Calculated properties

When LaFeF6 in Fm-3m, no. 225 is calculated with PBEsol+DMFT, the largest persistent d-electron local moment in the paramagnet is 4.810 μB and the maximum short-time (τ = 0) d-shell moment is 4.827 μB. We ran M08-SO on NSe2O in P-1, no. 2 and found that its calculated lowest direct bandgap is 4.415 eV.